Calculated properties

According to ωB97X-D3(BJ), gaseous Ru(cod)⁺ (doublet, cation of: (1,5-cyclooctadiene)ruthenium) has a Hirshfeld charge on Ru of 0.64 e, a Hirshfeld charge on the 1,5-cyclooctadiene ligand of 0.36 e, a Hirshfeld Nα − Nβ for the Ru atom of 0.99 and a Hirshfeld spin population on the 1,5-cyclooctadiene ligand of 0.01.
According to ωB97X-D3(BJ), gaseous Ru(OMe)2 (name: dimethoxoruthenium) has a Hirshfeld charge on Ru of 0.57 e, a charge on each OCH3 ligand (Hirshfeld) of -0.28 e, a Hirshfeld Nα − Nβ for the Ru atom of 3.39 and a Hirshfeld α − β electron population on each methoxo ligand of 0.31.
At the ωB97X-D3(BJ) level, gaseous Ru(cod)(CO)2 (name: dicarbonyl(1,5-cyclooctadiene)ruthenium) shows a Hirshfeld charge on Ru of 0.24 e, a Hirshfeld charge on the 1,5-cyclooctadiene ligand of -0.05 e, a lowest net charge of one carbonyl ligand from Hirshfeld population analysis of -0.13 e and a maximum Hirshfeld ligand charge q_max(CO) of -0.06 e.
According to ωB97X-D3(BJ), gaseous Ru(Me-amd)2(CO)2⁺ (doublet, cation of: dicarbonylbis(N,N'-dimethylacetamidinato)ruthenium) has a Hirshfeld charge on Ru of 0.46 e, a least positive Hirshfeld charge on one N,N'-dimethylacetamidinato ligand of 0.01 e, a most positive Hirshfeld charge on one N,N'-dimethylacetamidinato ligand of 0.43 e, a lowest net charge of one carbonyl ligand from Hirshfeld population analysis of 0.04 e, a maximum Hirshfeld ligand charge q_max(CO) of 0.06 e and a Hirshfeld Nα − Nβ for the Ru atom of 0.25.
According to ωB97X-D3(BJ), gaseous RuH(PF3)⁺ (triplet, cation of: hydrido(trifluorophosphine)ruthenium) has a Hirshfeld charge on Ru of 0.69 e, a Hirshfeld charge on H of 0.00 e, a net Hirshfeld charge of the PF3 fragment of 0.31 e, a Hirshfeld Nα − Nβ for the Ru atom of 1.97, a Hirshfeld Nα − Nβ for the H atom of 0.01 and a Hirshfeld spin population on the trifluorophosphine ligand of 0.02.
At the ωB97X-D3(BJ) level, gaseous RuCp(CO)2 (name: dicarbonyl(cyclopentadienyl)ruthenium) shows a Hirshfeld charge on Ru of 0.25 e, a Cp ligand charge (Hirshfeld) of -0.05 e, a charge per CO ligand (Hirshfeld) of -0.10 e, a Hirshfeld Nα − Nβ for the Ru atom of 0.72, a Hirshfeld spin population on the Cp ligand of 0.13 and a Hirshfeld spin per CO of 0.08.
According to ωB97X-D3(BJ), gaseous Ru(NMe2)3 (name: tris(dimethylamido)ruthenium) has a Hirshfeld charge on Ru of 0.46 e, a net Hirshfeld charge of each dimethylamido group of -0.15 e, a Hirshfeld Nα − Nβ for the Ru atom of 0.90 and a Hirshfeld spin population on each NMe2 ligand of 0.04.
At the ωB97X-D3(BJ) level, gaseous Ru(O2CH) (name: (formato)ruthenium) shows a Hirshfeld charge on Ru of 0.43 e, a Hirshfeld charge on the formato ligand of -0.43 e, a Hirshfeld Nα − Nβ for the Ru atom of 2.86 and a Hirshfeld spin population on the formato ligand of 0.14.